Calculated properties

| Compound | Space group | Case | Functional | Remark | Result |
|---|---|---|---|---|---|
| Cl loss from adsorbed CoCl2 to give CoCl* and Cl* on the Co/Si termination of CoSi(100) after preadsorption of 15.4 H atoms nm⁻² | - | supercell area of 1.17 nm² | harmonic transition-state theory on r2SCAN+rVV10//rev-vdW-DF2 | the same calculation in rev-vdW-DF2 missed its lab check on clean surfaces' barriers; the energy of spin polarization is rev-vdW-DF2's; the program warned about an electronic state; the barrier may be too high, as the path starts above the reactants' lowest state; the slab's lower magnetic state isn't used; may be off by tenths of an eV, from the treatment of spin | log10 of the reverse rate constant in s⁻¹ at 300 °C, per site at unit coverages 6.1 |
| Y at the [1-210](10-12) STGB in hcp Ru (tilt axis [1-210], boundary plane (10-12)) | - | solute at the most compressed Ru site of the GB, 1 atom per 0.69 nm² | r2SCAN | this method missed its lab check | solute segregation energy, referenced to a substitutional site in bulk Ru (negative values favour segregation) 0.31 eV |
| amorphous 2:1:2 indium-gallium-zinc oxide | - | In atom (neighbours O at 2.06, 2.11, 2.19, 2.26, 2.29 and 2.49 Å; nearest metal Ga at 2.86 Å; 5.68 Å from the defect) at an O vacancy holding one H (charge 0; as H on metal; the missing O was bonded to 2 In and 1 Zn; nearest metals Zn at 1.8 Å, In at 2.2 Å, In at 2.3 Å, Zn at 2.9 Å and Ga at 3.5 Å) | r2SCAN | a learned potential made the glass; it may ionize in a larger cell; this form is never the stable one in HSE06 | s-projected atomic spin population (PAW sphere) 0.007 electrons; l = 1 projected spin population in the atom's PAW augmentation sphere 0.004 electrons; l = 2 spin population in the atom's PAW augmentation sphere 0.002 electrons |
| the gas-phase oxidative addition Ir(CH2CHCH2)(CO)3 + CH3OH → IrH(CH2CHCH2)(CH3O)(CO)3 | - | - | ωB97X-D3(BJ) | - | activation entropy ΔS‡ at 298 K and 1 bar for the singlet pathway from isolated reactants -152.9 J/(mol K); zero-point energy correction to the activation enthalpy from separated reactants (singlet pathway) -9.6 kJ mol⁻¹ |
| α-cristobalite SiO2(101) surface with 4.9 single silanol groups per nm² | - | band of the Hf-O stretch of O bonded to Hf and Zn (mixed with the motion of the slab's own bonds; one mode per cell) at the reacting site after the step Zn-O-H* + Hf(NMe2)4 → Zn-O-Hf(NMe2)3* + HNMe2 (earlier: ZnMe2 binds at O-H and loses Me as CH4, then H2O replaces the grafted group's Me with OH, releasing CH4), 1.6 nm² surface cell | r2SCAN+rVV10 | not checked against measurements; the product may have lower forms; less sure, as it couples to atoms that were held | absolute IR intensity A per cell (E-field perpendicular to the surface) 180 km/mol |
| single Sn adatom on a freestanding 1T-HfS2 monolayer | - | - | HSE06 | such sites, shapes and spins missed their lab check | μ_spin, net, at charge +2 0.0 μB; nearest-neighbor Sn–S distance in charge state +2 2.64 Å; vertical height of Sn above the outermost atomic layer of the monolayer, charge state +2 1.70 Å; Bader charge of Sn for the defect in charge state +2 1.22 e; μ_spin, net, at charge +1 1 μB; nearest-neighbor Sn–S distance in charge state +1 2.62 Å |
| polar Pca2₁ phase of ZrO2 with 6.25 cat.% Ca and compensating vacancies on 3.12% of O sites | - | in-plane lattice fixed to the polar phase's (001) plane at 0% biaxial strain, most stable orientation of this phase, one Zr30Ca2O62 special quasirandom structure | r2SCAN+rVV10 | the best-oriented polar phase is strongly distorted | effective coordination number of calcium 6.9; mean Ca bond length 2.374 Å; effective coordination number of zirconium 6.6; mean Zr bond length 2.144 Å; effective coordination number of oxygen 3.4; mean O bond length 2.151 Å |
| MoO2Cl2 on 4H-SiC(000-1) terminated by one H atom per surface C atom | - | undissociated, 1.02 molecules/nm² | r2SCAN+rVV10 | the gap nearly closes, so it's sensitive to the cell and method | E_def,surf 0.00 eV; adsorbate distortion energy 0.00 eV; interaction energy of the deformed adsorbate and surface -0.37 eV; nonlocal dispersion component of E_ads -0.27 eV; change in zero-point vibrational energy on adsorption 0.00 eV; highest harmonic wavenumber of the adsorbate 1022 1/cm |
| the gas-phase oxidative addition Ru(CH2CHCH2)2 + CH3CH2I → Ru(CH2CHCH2)2(C2H5)I | - | - | transition-state theory with Eckart tunneling on r2SCAN-D4//ωB97X-D3(BJ) | the same calculation in ωB97M-V missed its lab check on rates; part of the path wasn't followed, so the barrier may be higher; overstated, as the saddle lies below the reactants; may be far slower at low pressure; backside and radical paths weren't searched | log10 rate constant (cm3 molecule-1 s-1, 100 °C, high-P limit) -9.9; log10 rate constant (cm3 molecule-1 s-1, 200 °C, high-P limit) -10.9; log10 rate constant (cm3 molecule-1 s-1, 300 °C, high-P limit) -11.8; log10 rate constant (cm3 molecule-1 s-1, 400 °C, high-P limit) -12.3 |
| silicon (100) surface in the 2×1 reconstruction with one bromine atom at each end of every dimer | - | etch step (*Si)2SiBr2 + H2O(g) → (*Si)SiBr2(OH) + *SiH (H2O breaking the Si-Si back bond; once the site has reacted with 1 Br2), cell area 1.18 nm² | HSE06-D3(BJ)//r2SCAN+rVV10 | not checked against measurements; includes the strain of a crowded layer; one ligand starts as a bridge to another atom | adsorption energy E_ads before reaction (negative = exothermic) -0.21 eV; energy change on forming the product from the separated reactants at the most favourable site identified -1.41 eV |
| a-Zr2Al2O7 | - | reaction Zr-O + HBr → Zr-Br + H-O of one molecule with one Zr-O bond, a single bond of length 2.15 Å selected for low TS energy, target Zr bound to 7 O, departing O bound to 2 Al plus 1 Zr at 103° and 129° from the bond | r2SCAN+rVV10 | a learned potential made the glass; other bonds change too; the molecule splits at another bond first; the attacked bond doesn't fully break | zero-point contribution to the energy of reaction (referenced to the isolated molecule and pristine glass) 0.18 eV |
| tetragonal rutile SnO2 | - | tantalum-gallium pair (Ta_{Sn}–Ga_{Sn}), most stable configuration of each charge state | DD-r2SCAN | the supercell may bias an open shell's anisotropy; not checked against measurements | P_min (q = +1, EF at VBM), lowest principal value of the elastic dipole tensor Pij (P > 0 for expansion) -14.3 eV; intermediate principal component of the defect elastic dipole in charge state +1, Fermi energy at the valence-band maximum, positive for a defect that expands the host -9.9 eV; maximum eigenvalue of the elastic dipole tensor Pij for q = +1 and EF = E_VBM (positive = expansive) 1.5 eV |
| bare monoclinic ZrO2(-111) | - | surface Zr atom (bonded to 5 O, and to C of the adsorbate; 0.9 Å below the adsorbate-free surface's top heavy atom) beside the adsorbed product of the step ZnEt* → Zn* + Et* (earlier: ZnEt2 dissociates at its bond to Et), coverage 0.75 per nm² | r2SCAN ΔSCF on r2SCAN+rVV10 geometries | its lab check passed, but had no case like this; its calibration, in a metal, may not carry over; the product may have lower forms; less sure for a transition metal in a compound | Zr 3d5/2 BE (vs. E_vac of the adsorbate-free surface, one-point calibration to experiment) 186.66 eV |
| clean Al(111) | - | ordered monolayer of the phosphonic acid C12H24F3O3P (R-PO(OH)2 → RPO3H* + ½ H2, R = 12,12,12-trifluorododecyl), 4.84 molecules/nm², 1 per cell | rev-vdW-DF2 | - | number of gauche defects in the tails 0 per cell; mean molecule–substrate bond count 2 per molecule; average length of the bonds between the molecule's oxygen and surface aluminum 1.96 Å |
| combined attack of HF and H3O⁺ on a SiF3-NHCH3 cluster representing SiCN with Si–N bond rupture in aqueous medium | - | reactants plus 3 explicit H2O, preformed etchant complex conc. 1 M, associative mechanism | ωB97M-V/C-PCM//B3LYP-D4 | this method missed its lab check | Gibbs free energy of the reactant complex relative to the separated reactants at 25 °C 38.1 kJ mol⁻¹; relative Gibbs energy of intermediate 1 (adduct, 25 °C, separated reactants = 0) -36.3 kJ mol⁻¹; Gibbs free energy of the second intermediate (adduct) relative to the separated reactants at 25 °C -69.1 kJ mol⁻¹; Gibbs free energy of TS3 (Si-N bond cleavage and H transfer) relative to the separated reactants at 25 °C 8.8 kJ mol⁻¹; Gibbs free energy of the product complex relative to the separated reactants at 25 °C -110.6 kJ mol⁻¹ |
| HfZrO4 | Pc | Sc on Hf's site next to Y on Hf's site, polar orthorhombic phase, Hf and Zr in alternate (001) planes, charge -1, spin 1/2, about C1 symmetry, nucleus: Zr with 7 O at 2.04 to 2.24 Å, 2.14 Å from the atom with the most spin | HSE06 | this charge is never the stable one; the isotropic part is numerically unsure by about 3 MHz; the isotropic part lacks core polarization | ⁹¹Zr hyperfine interaction tensor eigenvalue closest to zero 6.79 MHz; intermediate-magnitude principal value of the ⁹¹Zr hyperfine tensor 7.37 MHz; zirconium-91 principal hyperfine coupling (largest in magnitude) 8.18 MHz |
| O vacancy with added 2 F near the interface of SiO2 on the polar faces of 4H-SiC (model 3) | - | 0.8 Å into the amorphous SiO2 from interface 1, the Si face (0001) of 4H-SiC against SiO2 | r2SCAN | one site in one model; not checked against measurements | binding energy of 2 F relative to free atoms (positive = bound), in charge state 0 before and after 10.37 eV; binding energy (positive if bound) relative to 2 free F atoms (Fermi level at the VBM of 4H-SiC) 10.37 eV; binding energy (positive if bound) relative to 2 free F atoms (Fermi level at mid-gap of 4H-SiC) 10.37 eV; binding energy (positive if bound) relative to 2 free F atoms (Fermi level at the CBM of 4H-SiC) 10.37 eV |
| IrSi | No. 62 | structure type MnP, lattice parameters b < a < c, [010] tensile test under uniaxial stress conditions | r2SCAN | past the first instability in r2SCAN | stiffness of the softest long-wavelength acoustic mode at a tensile strain of 17.5% -172.3 GPa; stiffness of the softest long-wavelength acoustic mode at a tensile strain of 20% -74.9 GPa; stiffness of the softest long-wavelength acoustic mode at a tensile strain of 22.5% -13.4 GPa; stiffness of the softest long-wavelength acoustic mode at a tensile strain of 25% -56.3 GPa |
| amorphous In-Ga-Zn oxide (In:Ga:Zn = 2:1:3) | - | Zn atom (bonded to 3 O; to 4 O without the defect; 2.11 Å from the defect) at an O vacancy (charge 0; the missing O was bonded to 2 In and 2 Zn; nearest metals In at 1.3 Å, Zn at 2.1 Å, In at 2.4 Å, Zn at 3.1 Å and Zn at 3.1 Å) | r2SCAN | such values missed their lab check; a learned potential made the glass | QCC C_Q for Zn-67 14.2 MHz; η (EFG) 0.58 |
| polar orthorhombic (Pca21) Hf0.5Zr0.5O2 with Ba on 3.12% of the cation sites and W on 3.12% of the cation sites | - | stress-free, one quasi-random Hf15Zr15BaWO64 cell, single domain, axis 1 the long one and 3 along the polarization as counted from fluorite | r2SCAN+rVV10 | not checked against measurements | elastic modulus C44 87 GPa; elastic modulus C55 82 GPa; elastic modulus C66 120 GPa |
| Si/Ti-terminated TiSi(210) with F in a subsurface interstitial position | - | axes b < c < a, the most weakly bound atom of an adsorbed layer of 10.3 F atoms/nm² (10 per cell), with the others left on the surface, most stable site 2.15 to 4.3 Å deep | rev-vdW-DF2 | - | lowest of three vibrational eigenfrequencies with only the F atom free to move 246 1/cm; ν_mid(F) (middle of 3 modes, fixed host) 312 1/cm; vibrational wavenumber of F in the frozen host (highest of its three modes) 374 1/cm |
| Ge(100)-(2×1), with one H on each dimer atom | - | etch step (*Ge)2(*GeH)GeF + HCl(g) → (*Ge)2GeClF + *GeH2 (HCl breaking the Ge-Ge dimer bond), 1.28 nm² cell | HSE06-D3(BJ)//r2SCAN+rVV10 with a ωB97M-V cluster correction | r2SCAN+rVV10 missed its lab check on barriers | forward barrier from the adsorbed state 1.76 eV |
| zinc-blende InP | F-43m | P on In's site next to P on In's site, charge +2, atom: P with 4 P at 2.22 to 2.67 Å, part of the defect | PBEsol ΔSCF on r2SCAN geometries | such values missed their lab check, which had only other elements; one k-point can split like atoms by about 0.3 eV | P 2p XPS chemical shift relative to the defect-free host 2.14 eV |
| the reaction AlH2(dmap)* → AlH2* + dmap* on Al/Cu-terminated η2-CuAl(001) (axes b < c < a) | - | dmap: 1-dimethylamino-2-propoxide | harmonic transition-state theory on optB88-vdW//rev-vdW-DF2 | the same calculation in rev-vdW-DF2 missed its lab check on barriers | log10 of the forward rate constant in s⁻¹ at 200 °C -3.5; log10 of the forward rate constant in s⁻¹ at 300 °C -0.4; log10 of the forward rate constant in s⁻¹ at 400 °C 1.8; log10 of the reverse rate constant in s⁻¹ at 300 °C, per site at unit coverages 3.5; log10 of the probability of reaction per surface impingement from the gas at 300 °C 0.0 |
| gas-phase dissociative electron attachment e⁻ + MgCp(iPr) → MgCp⁻ + iPr | - | - | CCSD(T)//ωB97X-D3(BJ) | not checked against measurements | thermochemical threshold Eth(0 K) 1.32 eV |
| the gas-phase protolysis Nb(CH3)3Cl2 + CH3OH → Nb(CH3O)(CH3)2Cl2 + CH4 | - | - | r2SCAN-D4//ωB97X-D3(BJ) | the same calculation in ωB97M-V missed its lab check on activation energies | activation enthalpy at 298 K relative to the separated reactants on the singlet surface 18.0 kJ mol⁻¹ |
| the gas-phase dissociative ionization e⁻ + InMe(Me-amd) → InMe + Me-amd⁺ (rearranged) + 2 e⁻ | - | Me-amd: N,N'-dimethylacetamidinato | CCSD(T)//ωB97X-D3(BJ) | not checked against measurements | thermochemical threshold Eth(0 K) 10.22 eV |
| H2* dissociation to 2 H* on Al3Ta(110) (Al-terminated, 8.6 Cl/nm² precoverage) | - | supercell area of 1.4 nm² | optB88-vdW//rev-vdW-DF2 | the same calculation in rev-vdW-DF2 missed its lab check on clean surfaces' barriers; the layer has a lower arrangement that the search missed; the surface itself rearranges; may include a further rebuilding of the surface; the saddle is mainly another motion than the bond's breaking | apparent activation energy relative to the gas-phase reactant 0.74 eV |
| amorphous Y2Si2O7 | - | one H2O molecule, at one cell's lowest site, centred 2.35 Å from the nearest atom of the undisturbed glass, closest contact H to O 1.63 Å | r2SCAN on r2SCAN+rVV10 geometries | not checked against measurements; a learned potential made the glass; for the intact gas, which may also react with the glass | solution energy (relative to the free gas, negative if bound) -0.69 eV |
| the transition state of the gas-phase protolysis Sn(CH3)3Cl + HCl → Sn(CH3)2Cl2 + CH4 | - | singlet path | ωB97X-D3(BJ) | - | d(H–C) of the forming bond 1.39 Å; BO_Mayer(H–C) of the forming bond 0.39 |
| gas-phase dissociation GaMe3(py)⁺ → GaMe2(py)⁺ + CH3 | - | py: pyridine | ωB97M-V//ωB97X-D3(BJ) | not checked against measurements | dissociation energy (T = 0 K) 0.38 eV |
| amorphous In-Zn-O with In:Zn = 1:2 | - | O atom (bonded to 2 In and 2 Zn; 2.42 Å from the defect) at interstitial H (charge -1; as H on metal; nearest metals Zn at 1.7 Å, Zn at 1.8 Å, In at 2.9 Å, Zn at 3.0 Å and Zn at 3.2 Å) | LAK on r2SCAN geometries | such values missed their lab check; a learned potential made the glass; usually not the lowest form at this charge | C_Q(¹⁷O) 1.42 MHz |